GGA-PBEsol run on ZnNi8Co2 (space group No. 12) finished: minimum optical phonon frequency ω_min at the Γ point (imaginary modes negative) = 154.0 cm^-1
rVV10 run on antimony(III) telluride (space group No. 164), two-dimensional crystal, 2-layer slab finished: cleavage energy = 0.39 J m⁻²
HSE run on (100)-oriented Ni3PtFe3 surface (space group No. 107), 6.4 Å thick film finished: theoretical bandgap = 0.00 eV
GGA-PBEsol run on Ti2HfSe, thin film exposing the (110) face, thickness: approx. 10 Å, indexing: ordered cell, substitution: Mn for outermost Ti finished: net magnetization = 0.49 Bohr magnetons per atom
GGA-PBEsol run on double perovskite ScCa2SbO6 finished: theoretical lowest direct bandgap = 4.044 eV
GGA-PBEsol run on PdNbSi (space group No. 62), substitutional Co impurity at the Pd site, 1-in-8 replacement finished: density of electronic states g(E) within roughly 0.4 eV on either side of the Fermi level = 0.578 states/eV per atom
r²SCAN run on Al2Ni (space group No. 139), substitutional Si impurity at the Al site (10-fold site), 1-in-20 replacement finished: density of electronic states g(E) within roughly 0.4 eV on either side of the Fermi level = 0.361 states/eV per atom
r²SCAN run on Sr2Mo3WS12 (space group C2) finished: mean W–neighbor distance (7 nearest neighbors) = 2.462 Å, mean Mo–neighbor distance (7 nearest neighbors) = 2.469 Å